{"compound": "Pd₈In₂SnPbSb₄", "space_group": "Cmmm, no. 65", "method": "HSE06 hybrid DFT", "mean atomic volume [A^3/atom]": 20.5}
{"compound": "Mo₅Ru", "space_group": "C2/m, no. 12", "method": "DFT (PBEsol)", "mean atomic volume [A^3/atom]": 15.2}
{"compound": "Fe₂PtPd", "space_group": "Pmmm, no. 47", "method": "PET-OMat-S (machine-learned potential)", "mean atomic volume [A^3/atom]": 13.1}
{"compound": "GaAl4PAs4", "space_group": "R3m", "method": "DFT (PBEsol)", "mean atomic volume [A^3/atom]": 22.4}